According to r²SCAN, an O atom (bonded to 2 In and 1 Ga; 2.71 Å from the defect) at an O vacancy holding one H (charge +1; as H on metal; the missing O was bonded to 3 In and 1 Zn; nearest metals In at 2.1 Å, In at 2.3 Å, In at 2.4 Å, Zn at 2.4 Å and Zn at 3.0 Å) in amorphous InGaZnO4 (remark: such values missed their lab check; a learned potential made the glass) has a quadrupole coupling C_Q of ¹⁷O of 2.93 MHz and a field-gradient asymmetry η of 0.11.
According to r²SCAN on r²SCAN+rVV10 geometries, a surface Al atom (bonded to 3 O, and to C of the adsorbate; 0.4 Å above the adsorbate-free surface's top heavy atom) beside intact adsorbed pyrrole on clean α-Al2O3(0001) surface (coverage 0.73 per nm²) has a Bader charge of Al (ground state) of 2.45 e and a Bader charge of Al (with the core hole, counting its charge) of 2.80 e.
At the r²SCAN level, the C_N-Ti_Al complex in wurtzite AlN (P6_3mc) (in its lowest form at each charge) (remark: its two charges lie on unlike sites or axes; not checked against measurements) shows a transition level above valence band (0/-1) of 4.31 eV, a pressure coefficient of the transition level's height above the valence band (0/-1) of 17 meV/GPa and a pressure coefficient of the transition level's depth below the conduction band (0/-1) of 25 meV/GPa.
At the r²SCAN level, B substituting for Si at the coincidence interface of tetragonal WSi2(110) with Si-terminated 3C-SiC(111) (substituting for Si 0.9 Å from the interface plane, one solute atom per 0.71 nm², matched at 4:9 surface cells, rotated by 0.2°, SiC strained by -1.7% and -2.5%) (remark: not checked against measurements; an idealized interface, with no sites tried inside the SiC) shows a segregation energy from a substitutional site in bulk WSi2 (negative if bound) of 0.30 eV.
At the rev-vdW-DF2 level, CH2CH dissociation into CH2 and CH on the Si-terminated (011) surface of PtSi (lattice axes b < a < c) (remark: this method missed its lab check) shows an activation barrier from the adsorbed reactant of 2.11 eV.
According to HISS, an O vacancy in amorphous Ga-Zn oxide (Ga:Zn = 1:2) (156-atom sample no. 2) (remark: a learned potential made the glass; not checked against measurements; corrected for the glass's own relaxation) has a long-range migration barrier from the deepest site (charge +2) of 1.99 eV.
According to r²SCAN+rVV10, one He atom on free-standing monolayer 1H-MoS2 with two neighbouring S vacancies in the upper face (in its physisorption well on the upper side) has a net spin moment of 0.00 μB.
According to harmonic transition-state theory on r²SCAN+rVV10//rev-vdW-DF2, *CH3CCH → *CH3CC + *H on t-MoSi2(112) (tetragonal phase, Si-terminated) (remark: the same calculation in rev-vdW-DF2 missed its lab check on barriers) has a log10 of the forward rate constant in s⁻¹ (200 °C) of 4.6, a log10 of the forward rate constant in s⁻¹ (300 °C) of 6.1, a log10 of the forward rate constant in s⁻¹ (400 °C) of 7.2 and a log10 of the reaction probability per collision from the gas (300 °C) of 0.0.
At the r²SCAN level, an Al_i center in monoclinic HfO2 shows a distance from the Al atom to its nearest neighbour, O (charge +3) of 1.79 Å and a distance from the Al atom to its nearest neighbour, O (charge +1) of 1.78 Å.
At the r²SCAN level, F at an interstitial site in amorphous In-Ga-Zn oxide (In:Ga:Zn = 1:2:1 at. ratio) (at a site where it rests at charge -1 as a fluoride ion, with F bonded to Ga at 1.97 Å, Zn at 2.11 Å, In at 2.45 Å, Fermi level at the conduction band minimum, against ½F2) (remark: a learned potential made the glass; not checked against measurements; one site in one model) shows a formation energy (charge -1) of -2.97 eV.
At the r²SCAN ΔSCF on r²SCAN+rVV10 geometries level, a C atom (bonded to 3 H and C; one of 3 alike) of intact adsorbed AlEt3 on a-SiO2 with CH3 bonded to surface Si at 4.1 groups/nm² (coverage 0.69 per nm²) (remark: its lab check passed, but had no case like this; one small patch, and a learned potential made the glass; at best metastable, as a reacted form is lower) shows a core-level C 1s binding energy (from the vacuum level of the adsorbate-free surface, calibrated to one measured line) of 288.82 eV.
According to r²SCAN-D4/SMD//B3LYP-D4, the aqueous cleavage of the Si-N bond of Si(OH)3-NHSiH3 (a cluster model of silicon nitride) by F⁻ with NH4⁺ (3 further explicit waters, etchant at 1 mol/L, its parts already together, associative path) (remark: this method missed its lab check) has a Gibbs energy of the reactant complex relative to the separated reactants (25 °C) of 0.0 kJ/mol, a Gibbs energy of the first transition state relative to the separated reactants (Si-F forms, 25 °C) of 34.6 kJ/mol, a Gibbs energy of the first intermediate relative to the separated reactants (adduct, 25 °C) of 22.2 kJ/mol, a Gibbs energy of the second transition state relative to the separated reactants (H transfer, 25 °C) of 29.4 kJ/mol, a Gibbs energy of the second intermediate relative to the separated reactants (adduct, 25 °C) of 14.9 kJ/mol and a Gibbs energy of the product complex relative to the separated reactants (25 °C) of -13.1 kJ/mol.